First-principles data

With r²SCAN, we obtain for In3 P1 Sb2 [No. 123] a density of states within about 0.2 eV of the Fermi level of 0.494 states/eV per atom.